an isolated system of one neutral gold atom and one neutral thallium atom (energies in the center-of-mass system, collision at zero impact parameter, lowest state found) was studied in scalar-relativistic MP2 (remark: not checked against measurements; lacks spin-orbit coupling, which matters here), where its minimum internuclear distance at a collision energy of 1 eV equals 2.019 Å, its minimum internuclear distance at a collision energy of 3 eV equals 1.944 Å, its minimum internuclear distance at a collision energy of 10 eV equals 1.790 Å, its minimum internuclear distance at a collision energy of 30 eV equals 1.587 Å and its minimum internuclear distance at a collision energy of 100 eV equals 1.317 Å.